Within HISS, low-density amorphous InGaZnO4 (5.24 g/cm³) with an O vacancy (168-atom sample no. 4) (remark: a learned potential made the glass; not checked against measurements) is found to have a migration energy for long-range transport measured from the global-minimum site, charge state +2 of 2.18 eV.

Within HSE06 (relaxed in HSE06), oxygen vacancy in amorphous In–Ga–Zn–O (In:Ga:Zn = 4:1:1) (174-atom sample no. 6) (remark: a learned potential made the glass; not checked against measurements; the highest saddle's energy is only estimated) is found to have a migration energy for long-range transport measured from the global-minimum site, charge state +2 of 1.07 eV.

interstitial H in amorphous In-Ga oxide (In:Ga = 3:1) (mean over samples) was studied in r2SCAN meta-GGA (remark: a learned potential made the glass; the activation energy is too high, to judge by measurements), where its migration energy for long-range transport measured from the global-minimum site, charge state +1 equals 1.31 eV.

Within HSE06 (relaxed in HSE06), interstitial hydrogen in amorphous indium gallium zinc oxide (In:Ga:Zn = 2:1:1) (171-atom sample no. 2) (remark: a learned potential made the glass; the activation energy is too high, to judge by measurements) is found to have a migration energy for long-range transport measured from the global-minimum site, charge state +1 of 1.21 eV.

Within HSE06 (relaxed in HSE06), H_i defect in amorphous In-Zn oxide, cation ratio In:Zn = 1:2 (156-atom sample no. 1) (remark: a learned potential made the glass; the activation energy is too high, to judge by measurements) is found to have a migration energy for long-range transport measured from the global-minimum site, charge state +1 of 1.23 eV.

Within r2SCAN meta-GGA, H_i defect in amorphous In-Zn oxide, cation ratio In:Zn = 1:5 (150-atom sample no. 4) (remark: a learned potential made the glass; the activation energy is too high, to judge by measurements) is found to have a migration energy for long-range transport measured from the global-minimum site, charge state +1 of 1.10 eV.

Within HSE06 hybrid DFT, interstitial H in amorphous In-Ga-Zn oxide (In:Ga:Zn = 4:2:3) (168-atom sample no. 5) (remark: a learned potential made the glass; the activation energy is too high, to judge by measurements; the highest saddle's energy is only estimated) is found to have a migration energy for long-range transport measured from the global-minimum site, charge state +1 of 1.56 eV.

oxygen vacancy in amorphous In–Ga–Zn–O (In:Ga:Zn = 5:1:3) (mean over samples) was studied in HISS (remark: a learned potential made the glass; not checked against measurements), where its migration energy for long-range transport measured from the global-minimum site, charge state +2 equals 1.54 eV.

V_O defect in amorphous In-Zn oxide, In/Zn = 1/3 (153-atom sample no. 5) was studied in HISS (remark: a learned potential made the glass; not checked against measurements), where its migration energy for long-range transport measured from the global-minimum site, charge state +2 equals 1.82 eV.

Within HSE06 hybrid DFT, interstitial hydrogen in amorphous indium gallium zinc oxide (In:Ga:Zn = 1:4:1) (174-atom sample no. 1) (remark: a learned potential made the glass; the activation energy is too high, to judge by measurements) is found to have a migration energy for long-range transport measured from the global-minimum site, charge state +1 of 1.34 eV.

Within r2SCAN meta-GGA, an O vacancy in amorphous In-Ga oxide (In:Ga = 1:2) (180-atom sample no. 7) (remark: a learned potential made the glass; not checked against measurements) is found to have a migration energy for long-range transport measured from the global-minimum site, charge state +2 of 1.87 eV.

H_i defect in amorphous In-Ga oxide, cation ratio In:Ga = 2:1 (180-atom sample no. 5) was studied in DD-PBE0 (remark: a learned potential made the glass; the activation energy is too high, to judge by measurements), where its migration energy for long-range transport measured from the global-minimum site, charge state +1 equals 1.27 eV.

oxygen vacancy in amorphous In–Ga–Zn–O (In:Ga:Zn = 3:1:2) (168-atom sample no. 4) was studied in DD-PBE0 (remark: a learned potential made the glass; not checked against measurements; corrected for the glass's own relaxation), where its migration energy for long-range transport measured from the global-minimum site, charge state +2 equals 1.78 eV.

oxygen vacancy in amorphous In–Ga–Zn–O (In:Ga:Zn = 1:2:1) (171-atom sample no. 4) was studied in r2SCAN meta-GGA (remark: a learned potential made the glass; not checked against measurements; corrected for the glass's own relaxation), where its migration energy for long-range transport measured from the global-minimum site, charge state +2 equals 1.82 eV.

interstitial H in non-crystalline Ga2O3 (180-atom sample no. 1) was studied in HSE06 (relaxed in HSE06) (remark: a learned potential made the glass; the activation energy is too high, to judge by measurements), where its migration energy for long-range transport measured from the global-minimum site, charge state +1 equals 1.48 eV.

interstitial H in amorphous In-Ga-Zn oxide (In:Ga:Zn = 3:1:1) (168-atom sample no. 6) was studied in r2SCAN meta-GGA (remark: a learned potential made the glass; the activation energy is too high, to judge by measurements), where its migration energy for long-range transport measured from the global-minimum site, charge state +1 equals 1.53 eV.